{"compound": "monoclinic Ga2AsN", "space_group": "Cm", "method": "r2SCAN meta-GGA", "ΔEf [eV atom⁻¹]": -0.35}
{"compound": "orthorhombic Ga2Al2As3Sb", "space_group": "Cmm2", "method": "PET-OMAD-S (machine-learned potential)", "ΔEf [eV atom⁻¹]": -0.28}
{"compound": "tetragonal Mg3CdZr4Zn4", "space_group": "I4mm", "method": "SOGGA11", "ΔEf [eV atom⁻¹]": -0.14}
{"compound": "RbBa2TlI6", "space_group": "R3", "method": "DFT-LDA", "remark": "doubtful: it includes the strain energy of another functional's geometry", "ΔEf [eV atom⁻¹]": -1.72}
{"compound": "orthorhombic LuInO3", "space_group": "Imma", "method": "PBEsol+D3", "remark": "doubtful: it includes the strain energy of another functional's geometry", "ΔEf [eV atom⁻¹]": -2.52}
{"compound": "triclinic Sr4Zr3PbO12", "space_group": "P-1", "method": "SevenNet-0 (machine-learned potential)", "ΔEf [eV atom⁻¹]": -2.89}
{"compound": "monoclinic SrLuO4", "space_group": "Cm", "method": "r2SCAN meta-GGA", "ΔEf [eV atom⁻¹]": -2.48}
{"compound": "trigonal Y2S2Te", "space_group": "P-3m1", "method": "r2SCAN meta-GGA", "ΔEf [eV atom⁻¹]": -2.17}
{"compound": "Zr2MoPd", "space_group": "P4/mmm", "method": "revTPSS", "ΔEf [eV atom⁻¹]": -0.40}
{"compound": "monoclinic RbKSe5", "space_group": "Cm", "method": "DFT (PBEsol)", "ΔEf [eV atom⁻¹]": -0.59}
{"compound": "tetragonal SrCa2LaRu", "space_group": "P4/mmm", "method": "DFT (PBEsol)", "ΔEf [eV atom⁻¹]": -0.01}
{"compound": "monoclinic BaCd2C3N6", "space_group": "C2/m", "method": "BLYP", "ΔEf [eV atom⁻¹]": -0.37}